Calculated properties

* tetragonal WGeSi (No. 107): AM05 (remark: doubtful: it includes the strain energy of another functional's geometry) ΔH_f -0.24 eV/atom
* trigonal Ga3AlSb4 (No. 156): PBEsol ΔH_f -0.12 eV/atom